{"formula": "amorphous InGaZnO4", "case": "O atom (bonded to 3 In and 1 Zn; to 4 In without the defect; 3.52 Å from the defect) at an O vacancy (charge +2; the missing O was bonded to 2 In and 2 Zn; nearest metals Zn at 2.0 Å, In at 2.2 Å, In at 2.5 Å, Zn at 2.6 Å and Ga at 3.1 Å)", "xc": "r²SCAN", "remark": "such values missed their lab check; a learned potential made the glass; includes a lasting rearrangement of the glass; the sign means little, as η is near 1", "nuclear quadrupole coupling constant C_Q of ¹⁷O [MHz]": 2.36, "asymmetry parameter η of the electric field gradient tensor": 0.90}